DFT results

With r2SCAN meta-GGA, we obtain for AgCuRu2O6 (space group Immm, #71) a magnetization M of 0.30 μ_B/atom.

With r2SCAN+U, we obtain for RbCoCrF6 (space group C2/m, #12) a calculated minimum vertical gap between the valence and conduction bands of 2.67 eV.

Calculations on RbInSe2 (space group I4/mcm, #140) (gap: HSE06, wavelength: 589, thickness: 500) with r2SCAN+rVV10 with independent particles and HSE06's gap, at 589 nm yield a refractive index n at 589 nm (below the direct band gap) of 2.48 and a double refraction at 589 nm (if that is longer than the direct-gap wavelength) of 0.236.

Calculations on Li2SiO3 (space group Cc, #9) with r2SCAN meta-GGA yield a magnetization M of 0.00 μ_B/atom.